Calculated properties

We ran GGA-PBEsol on Ni4Nb (space group I4/m) and found that its ρ is 9.376 g/cc, its mean distance to the closest neighbouring atom is 2.491 Å, its lattice parameter a is 5.727 Å, its unit-cell parameter c is 3.538 Å and its average nearest-neighbor distance at the 12-coordinate Nb site is 2.556 Å.

When orthorhombic Ba2SiO4 (space group Pnma) (-1.5% biaxial strain in the (010) plane) is calculated with GGA-PBEsol (remark: doubtful), the hole effective mass mh* harmonically averaged over directions is 2.147 m₀.

When SnPbSeTe (space group R3m) (-1.2% (0001) biaxial strain) is calculated with TPSS (remark: doubtful: the gap is so narrow that the bands may be crossed or inverted), the calculated minimum direct band gap is 0.186 eV.

We ran GGA-PBEsol on Zn2SSe (space group P3m1) (-2.4% (0001) biaxial strain) and found that its hole effective mass mh* harmonically averaged over directions is 0.360 m₀, its strain energy is 11.97 meV atom⁻¹ and its average in-plane stress (tensile positive) is -3.694 GPa.

When AlMo4CP2 (space group P-3m1) is calculated with GGA-PBE, the volume per atom is 14.1 Å³ per atom.

When a free-standing 2D crystal of CoCl2 is calculated with GGA-PBEsol, the work function φ is 5.95 eV.

We ran GGA-PBE on NiCoSrBaO5 (space group Pmmm) (at p = 6 GPa) and found that its longest Ba–neighbour distance in the first coordination sphere is 2.756 Å and its volume strain εV is -4.543 %.

When WTa3S8 (space group Imm2) (-2.4% (010) biaxial strain) is calculated with DFT-LDA, the density of states N(E) averaged over approximately EF ± 0.4 eV is 0.496 states/eV per atom, the strain energy is 18.68 meV atom⁻¹ and the average in-plane stress (tensile positive) is -7.583 GPa.

We ran r2SCAN meta-GGA on YScO3 (space group R3c) and found that its calculated minimum direct band gap is 5.127 eV.

We ran SevenNet-l3i5 (machine-learned potential) on Mo2HfN3 (space group P-3m1) and found that its bulk modulus K is 339 GPa.

We ran r2SCAN meta-GGA on GaRhLi2 (space group F-43m) and found that its E_f is -0.49 eV atom⁻¹.

We ran PBE+D3(BJ) on MoWS4 (space group P-3m1) (-0.5% (0001) biaxial strain) and found that its lowest zone-centre optic mode frequency (negative when imaginary) is 22.34 cm⁻¹, its average high-frequency dielectric constant is 12.15 and its zero-frequency electronic refractive index (directional average) is 3.486.

When AlScO3 (space group R3c) (under uniaxial strain of +1.2% in the [11-20] direction) is calculated with MACE-MPA-0 (machine-learned potential), the strain energy is 1.273 meV atom⁻¹ and the tension-positive uniaxial stress is 3.410 GPa.

When Ni3CoSi4 (space group Pm) is calculated with GGA-PBE, the lattice parameter a is 5.226 Å, the b-axis lattice constant is 3.233 Å, the unit-cell parameter c is 5.728 Å, the ρ is 5.960 g/cc, the mean distance to the closest neighbouring atom is 2.280 Å and the conventional unit cell angle β is 90.17 degrees.

When Os4LaP12 (space group Im-3) (same cell size and shape as LaOs4As12) is calculated with GGA-PBE, the density of states N(E) averaged over approximately EF ± 0.4 eV is 0.321 states/eV per atom.

When a free-standing 2D crystal of WSeTe is calculated with DFT-LDA (remark: doubtful: it includes the strain energy of another functional's geometry), the E_f is -0.23 eV atom⁻¹.

When HfWSTe3 (space group P3m1) is calculated with HSEsol, the calculated energy gap is 0.00 eV.

When AlCoRuNb (space group P4mm) (under uniaxial strain of +2% in the [001] direction) is calculated with GGA-PBE, the density of states N(E) averaged over approximately EF ± 0.2 eV is 0.831 states/eV per atom, the mean Fermi speed is 2.626 10⁵ m/s, the strain energy is 4.544 meV atom⁻¹ and the tension-positive uniaxial stress is 4.213 GPa.

We ran r2SCAN+D4 on CuAu-ordered AlGaAs2 (space group P-4m2) (under uniaxial strain of -1.5% in the [100] direction) and found that its electron effective mass m* is 0.16 m₀.

When SnHfS4 (space group R-3m) is calculated with GGA-PBE, the E_f is -0.63 eV atom⁻¹.

We ran WC on MgO (space group Fm-3m) (under uniaxial strain of +1% in the [111] direction) and found that its hole effective mass mh* harmonically averaged over directions is 0.875 m₀.

When HfTiN2 (space group P4/mmm) is calculated with GGA-PBEsol, the lattice parameter a is 3.095 Å, the unit-cell parameter c is 4.367 Å, the ρ is 10.10 g/cc, the mean distance to the closest neighbouring atom is 2.184 Å, the shortest Ti–neighbor distance in the first coordination shell is 2.184 Å and the longest Ti–neighbour distance in the first coordination sphere is 2.189 Å.

We ran PET-OMAD-S (machine-learned potential) on AlNb4C3 (space group P6_3/mmc) (-0.75% (11-20) biaxial strain) and found that its volume per atom is 12.6 Å³ per atom.

In the lab, unstrained Zn3P2 (tetragonal, P42/nmc) shows a band gap of 1.5 eV (direct). We ran PBE0@PBE on alpha-Zn3P2 (+2% (100) biaxial strain) and found that its calculated minimum direct band gap is 1.636 eV.